| formula | space group | case | functional | remark | result |
|---|---|---|---|---|---|
| monoclinic SnGe$_{10}$Si | Pm | +2.25% shear strain between [001] and [010] | r²SCAN | - | avg. NN distance r$_{NN}$ 2.447 Å; minimum first-shell distance around Sn 2.561 Å; longest Sn–neighbour distance in the first coordination sphere 2.618 Å |
| orthorhombic Si$_{2}$N$_{2}$O (disilicon dinitride oxide) | Cmc2$_{1}$ | -2.4% biaxial strain in the (001) plane, other dimensions held | GGA-PBEsol | - | avg. NN distance r$_{NN}$ 1.662 Å; minimum first-shell distance around O 1.625 Å; longest O–neighbour distance in the first coordination sphere 1.625 Å |
| hexagonal Ni$_{2}$Si (dinickel silicide) | P6$_{3}$/mmc | on the lattice of Ni2Ge | r²SCAN | - | avg. NN distance r$_{NN}$ 2.371 Å; mean distance d$_{avg}$ of the 11 nearest atoms from the Si site 2.513 Å |
| Ga6SSe2Te6 | - | sheet | GGA-PBE | - | avg. NN distance r$_{NN}$ 2.663 Å; vertical distance between the top and bottom atoms 6.669 Å; unit-cell parameter a 6.726 Å; mean distance d$_{avg}$ of the 6 nearest atoms from the Ga site 2.804 Å |
| hexagonal rubidium arsenide | - | +2% biaxial strain in the (0001) plane, other dimensions held | GGA-PBE | - | avg. NN distance r$_{NN}$ 3.577 Å; minimum first-shell distance around Rb 3.557 Å; longest Rb–neighbour distance in the first coordination sphere 4.096 Å |
| hexagonal Pd$_{2}$SeTe | P$\bar{6}$m2 | +2% biaxial strain in the (11-20) plane, other dimensions held | GGA-PBE | - | avg. NN distance r$_{NN}$ 2.763 Å; minimum first-shell distance around Pd 2.755 Å; longest Pd–neighbour distance in the first coordination sphere 2.961 Å |
| fluorite-type PtGa2 | Fm-3m | +1.6% biaxial strain in the (001) plane, other dimensions held | GGA-PBE | - | avg. NN distance r$_{NN}$ 2.630 Å; minimum first-shell distance around Pt 2.630 Å; longest Pt–neighbour distance in the first coordination sphere 2.630 Å |
| rhombohedral Zn$_{5}$Ge | R32 | on the lattice of Zn5Sb | GGA-PBE | - | avg. NN distance r$_{NN}$ 2.655 Å; mean distance d$_{avg}$ of the 6 nearest atoms from the Ge site 2.720 Å |
| cubic NiVSi | F$\bar{4}$3m | +4.5% biaxial strain in the (111) plane, other dimensions held | GGA-PBEsol | - | avg. NN distance r$_{NN}$ 2.373 Å; minimum first-shell distance around V 2.374 Å; longest V–neighbour distance in the first coordination sphere 2.432 Å |
| orthorhombic Hf$_{2}$N$_{2}$O | Cmc2$_{1}$ | on the lattice of Ti2N2O | GGA-PBEsol | - | avg. NN distance r$_{NN}$ 1.973 Å; mean distance d$_{avg}$ of the 4 nearest atoms from the Hf site 2.055 Å |
| orthorhombic AgLi$_{2}$Cl$_{3}$ | Immm | +2.4% biaxial strain in the (100) plane, other dimensions held | GGA-PBEsol | - | avg. NN distance r$_{NN}$ 2.584 Å; minimum first-shell distance around Li 2.542 Å; longest Li–neighbour distance in the first coordination sphere 2.685 Å |
| SnTe2 | - | sheet | r²SCAN | - | avg. NN distance r$_{NN}$ 2.949 Å; vertical distance between the top and bottom atoms 3.480 Å; unit-cell parameter a 4.123 Å; mean distance d$_{avg}$ of the 3 nearest atoms from the Te site 2.949 Å |
| violarite (Ni$_{2}$FeS$_{4}$) | - | +1.5% biaxial strain in the (111) plane, other dimensions held | GGA-PBEsol | - | avg. NN distance r$_{NN}$ 2.156 Å; minimum first-shell distance around Fe 2.103 Å; longest Fe–neighbour distance in the first coordination sphere 2.105 Å |
| B2NP | P3m1 | +2% biaxial strain in the (11-20) plane, other dimensions held | GGA-PBE | - | avg. NN distance r$_{NN}$ 1.716 Å; minimum first-shell distance around P 1.868 Å; longest P–neighbour distance in the first coordination sphere 2.024 Å |
| trigonal TiSiC$_{2}$ | P3m1 | +1.6% biaxial strain in the (11-20) plane, other dimensions held | GGA-PBEsol | - | avg. NN distance r$_{NN}$ 1.932 Å; minimum first-shell distance around C 1.898 Å; longest C–neighbour distance in the first coordination sphere 2.132 Å |
| MoWTe$_{4}$ | - | 2D sheet, +2.4% biaxial strain in its plane | GGA-PBE | - | avg. NN distance r$_{NN}$ 2.756 Å; vertical distance between the top and bottom atoms 3.564 Å; minimum first-shell distance around Te 2.754 Å; longest Te–neighbour distance in the first coordination sphere 2.759 Å |
| LaSb2 | Cmce | on the lattice of LaBi2 | GGA-PBEsol | - | avg. NN distance r$_{NN}$ 3.133 Å; average Sb-site bond length (first coordination sphere) 3.482 Å |
| hexagonal TaN (tantalum nitride) | P6$_{3}$/mmc | on the lattice of TcN | r²SCAN | - | avg. NN distance r$_{NN}$ 2.146 Å; mean distance d$_{avg}$ of the 6 nearest atoms from the Ta site 2.146 Å |
| tetragonal Ga$_{2}$Sc$_{3}$N$_{5}$ | I4/mmm | on the lattice of Sc3In2N5 | GGA-PBE | - | avg. NN distance r$_{NN}$ 2.209 Å; mean distance d$_{avg}$ of the 6 nearest atoms from the Ga site 2.260 Å |
| monoclinic GeSi$_{2}$N$_{4}$ | Pm | +4.5% shear strain between [010] and [100] | GGA-PBE | - | avg. NN distance r$_{NN}$ 1.762 Å; minimum first-shell distance around N 1.726 Å; longest N–neighbour distance in the first coordination sphere 1.850 Å |
| La2YAlO6 | P-6m2 | on the lattice of La2ScAlO6 | r²SCAN | - | avg. NN distance r$_{NN}$ 2.075 Å; mean distance d$_{avg}$ of the 5 nearest atoms from the Y site 2.165 Å |
| orthorhombic MoIrO$_{5}$ | Pmma | +3.6% shear strain between [001] and [010] | r²SCAN | doubtful | avg. NN distance r$_{NN}$ 1.890 Å; minimum first-shell distance around O 1.834 Å |
| trigonal In$_{6}$As$_{5}$Sb | P3m1 | -4.5% biaxial strain in the (11-20) plane, other dimensions held | GGA-PBEsol | - | avg. NN distance r$_{NN}$ 2.566 Å; minimum first-shell distance around Sb 2.681 Å; longest Sb–neighbour distance in the first coordination sphere 2.717 Å |
| Pd6Ge2Si | P-6 | +2.25% shear strain between [0001] and [11-20] | GGA-PBE | - | avg. NN distance r$_{NN}$ 2.496 Å; minimum first-shell distance around Pd 2.445 Å; longest Pd–neighbour distance in the first coordination sphere 3.253 Å |